Simulation summary

Task: estimate the r²SCAN+D3(BJ) result for trigonal Li2H6PtO6 (P-3, No. 147) ((0001) plane strained biaxially by -2.25%).
Answer: calculated Eg 3.1 eV

Q: What does LDA give for BaCaCu4Si4 (Cmmm) (on the lattice of BaCaAu4Si4)?
A: The calculated Eg is 0.0 eV.

Q: What does HSE06 give for monoclinic AgRhCu3 (P2/m, No. 10)?
A: The calculated Eg is 0.0 eV.

Task: estimate the PBEsol result for η-Mn3N2 ((001) plane strained biaxially by -1.5%).
Answer: calculated Eg 0.0 eV

Q: What does r2SCAN give for Zr3MoCu2 (P4/mmm)?
A: The ρλ figure of merit for c-axis transport is 14.17 10⁻¹⁶ Ω m².

Q: What does BEEF-vdW give for Ba2Ag5YSe5S (Cm)?
A: The heat of formation is -1.1 eV atom⁻¹.

Q: What does PBEsol give for orthorhombic ScAgSn (Amm2, No. 38)?
A: The heat of formation is -0.5 eV atom⁻¹.

Task: estimate the PBEsol result for rhombohedral LaNiAl4Ge2 (R-3m, No. 166) ((0001) plane strained biaxially by +2%).
Answer: volume per atom 20 Å³/atom

Q: What does r2SCAN give for trigonal NaRhS2 (P-3m1, No. 164)?
A: The heat of formation is -1.0 eV atom⁻¹.

Q: What does PBEsol give for hexagonal ScHf5 (P-62m, No. 189)?
A: The softest optical mode frequency at q = 0 (negative if unstable) is 86.24 cm^-1.

Q: What does HSE06 give for tetragonal ordered Mg0.5Cd0.5Se (I41/amd, No. 141)?
A: The volume per atom is 22 Å³/atom.

Task: estimate the r²SCAN+D3(BJ) result for trigonal Mg3Ga3Si2TaO14 (P321, No. 150).
Answer: calculated Eg 4.4 eV

Task: estimate the r2SCAN result for orthorhombic ordered Ba0.5Sr1.5Zn0.5Cd0.5 (Amm2, No. 38).
Answer: heat of formation -0.2 eV atom⁻¹

Task: estimate the PET-OMat-S+D3(BJ) (machine-learned potential) result for SrSnN2 (I-42d).
Answer: volume per atom 17 Å³/atom

Task: estimate the r2SCAN result for monoclinic LiCdInSe3 (Cm, No. 8).
Answer: volume per atom 27 Å³/atom

Q: What does optB88-vdW give for monoclinic BaNb2O6 (C2/m, No. 12) (uniaxial strain ε = -2.4% along [001])?
A: The energy relative to the unstrained structure is 4.131 meV/atom and the stress along the uniaxial loading direction (positive for tension) is -3.593 GPa.

Q: What does MACE-MPA-0 (machine-learned potential) give for W2RhNi (Pmm2)?
A: The volume per atom is 14 Å³/atom.

Task: estimate the DD-r²SCANH result for NaSr2InI2Br4 (P1).
Answer: calculated Eg 5.3 eV

Task: estimate the r2SCAN result for rhombohedral LiAgPb2I6 (R3, No. 146) (at a pressure of 8 GPa) (remark: without LO-TO splitting).
Answer: highest phonon wavenumber at q = 0 (without LO–TO splitting) 321 cm^-1

Q: What does MS-PBEl give for B19 MoRh (shear strain of +3% between the [100] and [001] directions)?
A: The density of electronic states g(E) within roughly 0.2 eV on either side of the Fermi level is 0.732 states/eV per atom, the ⟨vF⟩ is 5.169 10⁵ m/s, the energy relative to the unstrained structure is 5.325 meV/atom and the shear stress τ is 3.951 GPa.

Q: What does HSE06 give for AgScMnCl6 (P312) (on the lattice of KScMnCl6)?
A: The total magnetic moment per atom is 0.6 μB/atom.

Q: What does HISS+SOC give for triclinic SnGe7Si4 (P1, No. 1) ((001) plane strained biaxially by +1.6%)?
A: The calculated minimum direct band gap is 0.837 eV, the energy relative to the unstrained structure is 7.139 meV/atom and the avg. in-plane stress (+ = tension) is 3.106 GPa.

Q: What does PET-OMat-S (machine-learned potential) give for MgPb2SnS4 (P2/m)?
A: The θD^el is 255.4 K.

Task: estimate the HSE06 result for orthorhombic V4NiPd (Cmmm, No. 65) ((001) biaxial strain, ε∥ = +3%, ε⊥ = 0) (remark: without LO-TO splitting).
Answer: highest phonon wavenumber at q = 0 (without LO–TO splitting) 296 cm^-1

Q: What does r²SCAN+D4 give for In2Al5P3As4 (R3m)?
A: The CBM effective mass is 0.34 m0.

Q: What does HSE06+BSE give for trigonal KYS2 (P-3m1, No. 164) (with the lattice vectors of KBiS2)?
A: The median of the energy distribution of optical transitions is 5.827 eV.

Task: estimate the MS2 result for trigonal TaNb2Si3C6 (P3m1, No. 156).
Answer: density of electronic states g(E) within roughly 0.4 eV on either side of the Fermi level 0.307 states/eV per atom

Q: What does AM05 give for orthorhombic ordered In0.75Al0.25As0.5P0.5 (Pmm2, No. 25)?
A: The In3AlP4–In3AlAs4 mixing energy (Pmm2 endmembers as reference) is 5.106 meV/atom.

Q: What does HSE06 give for trigonal CdSn2Se2Te (P3m1, No. 156) (remark: doubtful: it includes the strain energy of another functional's geometry)?
A: The heat of formation is -0.4 eV atom⁻¹.

Task: estimate the LAK result for orthorhombic Co2C (Pnnm, No. 58) ((001) plane strained biaxially by -0.75%).
Answer: density of electronic states g(E) within roughly 0.2 eV on either side of the Fermi level 0.930 states/eV per atom, energy relative to the unstrained structure 1.126 meV/atom and avg. in-plane stress (+ = tension) -3.195 GPa

Task: estimate the r2SCAN result for orthorhombic YAgGa2Al (F222, No. 22).
Answer: calculated Eg 0.0 eV

Task: estimate the PBEsol result for hexagonal Hf2GeN (P63/mmc, No. 194) ((0001) biaxial strain, ε∥ = +2.4%, ε⊥ = 0).
Answer: density of electronic states g(E) within roughly 0.2 eV on either side of the Fermi level 0.373 states/eV per atom, energy relative to the unstrained structure 19.19 meV/atom and avg. in-plane stress (+ = tension) 8.127 GPa